Calculated properties

r²SCAN predicts that C1 Ga2 [P6_3/mmc, #194] has a crystal density of 6.135 g/cm³, an average nearest-neighbor distance of 2.135 Å, a unit-cell parameter a of 3.220 Å, a c-axis lattice parameter of 9.131 Å and a ⟨d⟩ from the Ga site to its 3 NNs of 2.135 Å. r²SCAN+D3(BJ) gives Br1 Cl1 I1 Sc1 [C2, #5] a theoretical energy band gap of 2.63 eV. MS0 gives B3 C1 Co8 [P422, #89] a density of states within about 0.4 eV of the Fermi energy of 0.481 states/eV per atom, a spin polarisation of the electronic states near the Fermi level of -44.20 % and a maximum site-projected spin moment of 1.361 Bohr magnetons. HSE06 gives titanium diantimonide [P4/nmm, #129] a density of states within about 0.2 eV of the Fermi energy of 0.374 states/eV per atom.